We ran HSE06 on r2SCAN geometries on an In atom (bonded to 5 O; 3.40 Å from the defect) at interstitial H (charge +1; as a hydroxyl; nearest metals Zn at 2.5 Å, In at 2.6 Å, In at 2.6 Å, In at 3.3 Å and Zn at 3.4 Å) in amorphous InGaZnO_x (In/Ga/Zn molar ratio 4/1/1) (remark: such values missed their lab check, which had only other elements; a learned potential made the glass) and found that its ¹¹⁵In quadrupole coupling C_Q (eQV_zz/h) is -213 MHz. When an In atom (bonded to 5 O at 2.09 to 2.24 Å) in amorphous In-Zn-O with In:Zn = 2:1 (defect-free, quenched sample 6) is calculated with LAK on r2SCAN geometries (remark: such values missed their lab check, which had only other elements; a learned potential made the glass), the ¹¹⁵In quadrupole coupling C_Q (eQV_zz/h) is 157 MHz. We ran r²SCAN on an In atom (neighbours O at 2.04, 2.10, 2.10, 2.21, 2.30 and 2.32 Å; nearest metal Ga at 2.85 Å; 3.93 Å from the defect) at an O vacancy (charge +2; the missing O was bonded to 1 In and 2 Ga; nearest metals Ga at 1.7 Å, Ga at 1.8 Å, In at 2.1 Å, Ga at 2.9 Å and Ga at 3.2 Å) in amorphous In-Ga-O with In:Ga = 1:1 (remark: such values missed their lab check, which had only other elements; a learned potential made the glass; includes a lasting rearrangement of the glass) and found that its ¹¹⁵In quadrupole coupling C_Q (eQV_zz/h) is 240 MHz and its asymmetry parameter of the nuclear quadrupole interaction is 0.55. When an In atom (bonded to 5 O at 2.01 to 2.31 Å) in amorphous InGaZnO_x (In/Ga/Zn molar ratio 10/1/1) (defect-free, quenched sample 5) is calculated with LAK on r2SCAN geometries (remark: such values missed their lab check, which had only other elements; a learned potential made the glass), the ¹¹⁵In quadrupole coupling C_Q (eQV_zz/h) is -324 MHz.